[r2SCAN] interstitial H near the interface of monoclinic HfO2(001) on amorphous SiO2, 4.4 Å into the amorphous SiO2 from interface 2, bonded to 1 O at charge +1, bonded to 1 Si at charge -1 (remark: one site in one model; its depth differs with its charge; the same calculation in HSE06 missed its lab check): E(+1/-1) − Ev, m-HfO2 = 2.82 eV